When CCr$_2$Si$_2$Y (space group P4/mmm) is calculated with r²SCAN, the volume per atom is 13.9 Å^3/atom.
When Cu$_2$EuO$_4$ (space group I4$_1$/a) is calculated with r²SCAN, the volume per atom is 11.3 Å^3/atom.
When InTi$_2$ (space group P-3m1) is calculated with r²SCAN, the E$_f$ is -0.22 eV atom⁻¹.
When Cr$_9$Ga$_3$O$_{19}$Sr (space group P6$_3$/mmc) is calculated with r²SCAN+U, the magnetic moment is 0.00 Bohr magnetons per atom.
We ran r²SCAN on BLiSe$_2$ (space group I-42d) and found that its ρ$_{calc}$ is 4.10 g/cm^3, its decomposition energy (negative if stable) is 9 meV atom⁻¹ and its cohesive energy E$_c$ is 3.87 eV atom⁻¹.
When LaMn$_4$Si$_4$Y (space group P4/mmm) is calculated with r²SCAN, the E$_f$ is -0.62 eV atom⁻¹.
As measured, Si3N4 (amorphous) has a band gap of 5.0 eV (approximate value). We ran HSE on β-silicon nitride and found that its calculated VBM–CBM gap is 5.77 eV.
We ran r²SCAN on NbO$_6$V$_2$ (space group P1) and found that its G-modulus is 64 GPa and its Young modulus is 169 GPa.
We ran r²SCAN on CdMn7O12 (space group Im-3) and found that its E$_f$ is -1.98 eV atom⁻¹.
We ran HSE on CoK$_2$Pt$_2$S$_4$ (space group C2/m) and found that its calculated VBM–CBM gap is 1.99 eV.
When Au$_5$Tl (space group P6/mmm) is calculated with the RPA on the volume (on r²SCAN's orbitals), the RPA equilibrium volume is 20.59 Å^3/atom.
When orthorhombic strontium zirconate (space group Pnma) is calculated with SCAN, the magnetic moment is 0.00 Bohr magnetons per atom.
We ran r²SCAN+rVV10 on Lu$_2$SSe$_2$ (space group Fddd) and found that its ρ$_{calc}$ is 7.04 g/cm^3, its decomposition energy (negative if stable) is 5 meV atom⁻¹ and its cohesive energy E$_c$ is 5.70 eV atom⁻¹.
When N$_5$Sc$_4$Ti (space group C2/m) is calculated with PBEsol+DMFT at 600 K, paramagnetic, the ratio of the DMFT effective mass to the band mass is 1.06, the coefficient of the T-linear electronic heat capacity per formula unit in DMFT is 4.2 mJ/(mol K²), the equal-time local moment from DMFT is 1.332 μ_B, the DMFT persistent local moment is 0.06 μ_B and the gap in the paramagnetic DMFT spectral function is 0.0 eV.
When the (331) surface of FeCo7 (space group Fm-3m) is calculated with r²SCAN, the specific surface energy is 2.74 J/m2.
We ran r²SCAN+U on PtVO4 (space group Cmmm) and found that its volume per atom is 10.4 Å^3/atom.
We ran r²SCAN on the (001) surface of Y4NiGe8 (space group Pmm2) (no spin) and found that its specific surface energy is 1.10 J/m2.
When MoRu$_2$ (3 1 1) (space group Cmcm) is calculated with r²SCAN, the work function is 4.72 eV.
We ran r²SCAN on Co$_2$InY (0 0 1) (space group Pmma) and found that its specific surface energy is 0.90 J/m2.
When Mg$_4$N$_4$Ti (space group P-1) is calculated with the RPA on the volume (on r²SCAN's orbitals), the RPA equilibrium volume is 11.92 Å^3/atom.
When langasite-type BNGS is calculated with HSE, the calculated VBM–CBM gap is 5.21 eV.
We ran AMSET (on r²SCAN's bands) on BeCd$_4$Te$_5$ (space group I-4) (light: 638, lifetime: 1, gap: G0W0, bands: semilocal) and found that its electron mobility in the cell is 452.3 cm²/Vs and its μ$_h$ in the photovoltaic cell is 54.4 cm²/Vs.
We ran diffusion Monte Carlo on cohesion (with LDA's fixed nodes, against r²SCAN) on KSi2O3N (space group P6322) and found that its cohesive energy correction ΔE$_{coh}$ from diffusion quantum Monte Carlo is -0.01 eV atom⁻¹.
We ran r²SCAN on CuZn2AlTe4 (space group I-42m) and found that its ρ$_{calc}$ is 5.43 g/cm^3, its decomposition energy (negative if stable) is 0 meV atom⁻¹ and its cohesive energy E$_c$ is 2.94 eV atom⁻¹.